{"formula": "PdPtBe2", "sg": "#225", "xc": "DFT-PBE", "D_calc [g/cm^3]": 11.62, "energy relative to competing phases [meV per atom]": -19, "atomisation energy per atom [eV per atom]": 4.85, "Fermi-level density of states [per eV per atom]": 0.36}
{"formula": "Hf5Ga3Si", "sg": "#193", "xc": "DFT-r2SCAN", "magnetic moment [Bohr magnetons per atom]": 0.00}
{"formula": "La2Rh5B4", "sg": "#69", "xc": "DFT-r2SCAN", "D_calc [g/cm^3]": 8.85, "energy relative to competing phases [meV per atom]": -18, "atomisation energy per atom [eV per atom]": 6.20, "Fermi-level density of states [per eV per atom]": 0.34}
{"formula": "1.5-µm-thick AlGa3As4 layer doped at 1 × 10¹⁵ cm⁻³", "xc": "DFT-PBEsol", "mixing enthalpy ΔH_mix relative to the binaries [meV per atom]": 3.4}